Computed values

Hf3Te2 (hafnium telluride) (I4/mmm, tetragonal), +1.5% equibiaxial strain in (001)
functional: HSE06+D3(BJ)
V/N: 23.3 Å3/atom

intermetallic Ti3Co2Cu (P4/mmm, tetragonal), +1.5% equibiaxial strain in (001)
functional: PBEsol+DMFT
largest local d moment surviving at long times in the paramagnet: 0.420 μ_B
largest instantaneous d-shell magnetic moment: 1.657 μ_B
quasiparticle mass enhancement 1/Z: 1.482

cooperite (platinum monosulfide), -3% equibiaxial strain in (100)
functional: GGA-PBEsol
remark: without LO-TO splitting
top zone-centre optical mode: 515 cm-1

Nb2Cr3Mo (R-3m)
functional: PBEsol+DMFT
largest local d moment surviving at long times in the paramagnet: 0.312 μ_B
largest instantaneous d-shell magnetic moment: 2.031 μ_B
quasiparticle mass enhancement 1/Z: 1.270

PS (C2/c), at 4 GPa
functional: HSE06+D3
calculated energy band gap: 2.39 eV

GaAlNAs (P3m1), at 6 GPa
functional: r²SCAN
V/N: 15.7 Å3/atom

intermetallic MoPt2Au (P4/mmm, tetragonal)
functional: HSE12s
elastic Debye temperature θ_D: 282.8 K

ordered Ga0.5Al0.5As0.75Sb0.25 (Cmm2, orthorhombic), uniaxial strain ∥ [010]: +3%, transverse dimensions constant
functional: GFN1-xTB (tight binding)
lowest optical phonon frequency at Γ (imaginary shown as negative): 45.96 cm-1

Au2B (gold boride) (P6_3/mmc, hexagonal)
functional: r2SCAN+SOC
calculated energy band gap: 0.00 eV

CV2 (P-3m1, trigonal)
functional: N12-SX
calculated energy band gap: 0.00 eV
measured: VC0.5 (alloy, orthorhombic, Pbcn): band gap = 0 eV (a metal, no gap)

Be2Zn2TeSe3 (Pm)
functional: GGA-PBEsol
electron effective mass m*: 0.18 mₑ

ordered LiIn0.5Ga0.5Se2 (I-4, tetragonal)
functional: PBEsol+D3(BJ)
V/N: 23.6 Å3/atom